Within DFT-PBEsol, rhombohedral Y$_{3}$N$_{2}$ (space group R$\bar{3}$m) (fixed Sc$_{3}$N$_{2}$ cell) is found to have a density of electronic states g(E) within roughly 0.2 eV on either side of the Fermi level of 0.594 states/eV per atom.
Within MACE-MPA-0 (machine-learned potential), rhombohedral Zn$_{4}$HgSSe$_{4}$ (space group R3m) (biaxial ε$_{∥}$ = -0.5%, (10$\bar{1}$0) plane) (remark: without LO-TO splitting) is found to have a highest phonon wavenumber at q = 0 (without LO–TO splitting) of 299 cm-1.
orthorhombic HgAuCsTe$_{2}$ (space group Cmme) was studied in DD-r2SCANH, where its calculated band gap equals 1.7 eV.
orthorhombic Zn$_{2}$SrO$_{3}$ (space group Immm) was studied in TASK, where its electron effective mass equals 0.34 m₀.
cubic HfK$_{2}$TeO$_{6}$ (space group Fm$\bar{3}$m) (uniaxially strained by -2.4% along [001]) was studied in DFT-r2SCAN, where its lowest zone-centre optic mode frequency (negative when imaginary) equals 124.6 cm-1, its mean high-frequency relative permittivity equals 3.826, its zero-frequency electronic refractive index (directional average) equals 1.956 and its birefringence n$_{∥}$ − n$_{⊥}$ relative to the optic axis equals -0.009.
HfS (space group I41md) (-2% biaxial strain in the (001) plane) was studied in DFT-r2SCAN, where its average volume per atom equals 17 Å^3/atom.
Within PET-MAD-S 1.6 (machine-learned potential), cubic Ru$_{2}$Ge (space group Fm$\bar{3}$m) is found to have a formation energy per atom of 0.3 eV atom⁻¹.
Within HSEsol, tetragonal ordered Mg$_{0.5}$Cd$_{0.5}$Te (space group P4/mmm) (remark: without LO-TO splitting) is found to have a highest phonon wavenumber at q = 0 (without LO–TO splitting) of 151 cm-1.
monoclinic AlSiAs (space group Cm) was studied in DFT-r2SCAN, where its highest Γ-point phonon frequency of the simulation cell equals 473.5 cm-1.
monoclinic Ag$_{5}$Ir$_{2}$ (space group C2/m) was studied in DFT-r2SCAN, where its mean bond length between the Ir site and its 12 nearest neighbours equals 2.846 Å.
Within DFT (LDA), TiAl (space group Cm) is found to have a density of electronic states g(E) within roughly 0.2 eV on either side of the Fermi level of 0.572 states/eV per atom.
Within DFT-r2SCAN, monoclinic GeSi$_{3}$C$_{3}$Sn (space group Cm) is found to have a formation energy per atom of 0.3 eV atom⁻¹.
Within DFT-HSE06, tetragonal SnInCu (space group P4$_{2}$/mmc) (remark: doubtful: it includes the strain energy of another functional's geometry) is found to have a formation energy per atom of 0.0 eV atom⁻¹.
tetragonal Ga$_{2}$AuSc$_{3}$ (space group P4/mmm) was studied in DFT-PBEsol, where its elastic stiffness constant C$_{33}$ equals 118.9 GPa, its elastic stiffness constant C$_{44}$ equals 64.01 GPa, its intraband plasma frequency ω$_{p}$ (isotropic average) equals 3.276 eV, its intraband plasma frequency ω$_{p}$ (E ∥ ab) equals 3.536 eV, its c-axis Drude plasma frequency equals 2.681 eV and its ρ × λ (directional average) equals 16.54 10⁻¹⁶ Ω m².
AuCuMg4 (space group I422) was studied in AM05, where its average volume per atom equals 19 Å^3/atom.
Within TM, Cu3Ag (space group I4/mmm) (on the lattice of Cu3In) is found to have a density of electronic states g(E) within roughly 0.2 eV on either side of the Fermi level of 0.306 states/eV per atom and an average v$_{F}$ of 10.71 10⁵ m/s.